DFT results

Compound & Space group & System & Theory & Remark & Result \\
\hline
Zn$_4$Hg$_3$CdS$_8$ & P3m1 & neutral vacancy on the S sublattice (V$_{\mathrm{S}}$) (site 6 of 8), 48-atom supercell, referenced to the pure elements & PET-OMat-S (machine-learned potential) & - & formation energy E$_f$ 3.19 eV \\
Nb3Ir4Zn & P4/mmm & (110) surface, 8.1 Å film & HSE12 & doubtful: it includes the strain energy of another functional's geometry & surface formation energy 2.89 J/m^2 \\
Ru9Zn7Sb8 & Fm-3m & In substituting for Zn (8-fold site), 1 in 7 & r²SCAN & - & substitutional energy 0.93 eV \\
Ag$_3$K$_2$RbC$_6$ & C2/m & - & GGA-PBEsol & - & bulk modulus K 32 GPa \\
InYGeS$_4$ & P2$_1$ & neutral Y antisite on the In site (Y$_{\mathrm{In}}$), 28-atom supercell, referenced to the pure elements & SCAN+rVV10 & doubtful: it includes the strain energy of another functional's geometry & formation energy E$_f$ -2.74 eV \\
Sn$_2$InPd$_2$Au (11$\bar{2}$0) surface & P$\bar{3}$m1 & 9.1 Å thick film & optPBE-vdW & - & density of electronic states g(E) within roughly 0.2 eV on either side of the Fermi level 0.435 states/eV per atom \\
Zn$_3$Ni$_2$Ca & P6/mmm & - & r²SCAN+rVV10 & - & density of electronic states g(E) within roughly 0.4 eV on either side of the Fermi level 0.470 states/eV per atom \\
bismuth oxytelluride (Bi$_2$O$_2$Te) & I4/mmm & Mg substitutional on Bi (Mg$_{\mathrm{Bi}}$), 10% Mg-doped & GGA-PBEsol & - & density of electronic states g(E) within roughly 0.4 eV on either side of the Fermi level 0.160 states/eV per atom \\
Ni$_5$Pt$_4$ & - & (100) slab, around 8 Å thick, {110} surface in the parent cubic setting, substitutional Cu on the outermost Ni sites & optPBE-vdW & - & workfunction 5.13 eV \\
Pd$_3$Pt$_2$Y (0001) surface & R$\bar{3}$m & 14.0 Å thick film & vdW-DF3-opt1 & - & workfunction 4.46 eV \\
BaClBr & Pnma & neutral vacancy on the Ba sublattice (V$_{\mathrm{Ba}}$), 24-atom simulation cell & HSE & - & avg. 1NN radial relaxation around the defect (+ outward, − inward) -0.032 angstrom; greatest distance moved by any host atom 2.437 angstrom \\
RhPt2Bi4 & - & (001) film, about 12 Å thick (on the ordered crystal's own axes), with Sb for the outermost Bi & MGGAC & - & workfunction 4.87 eV \\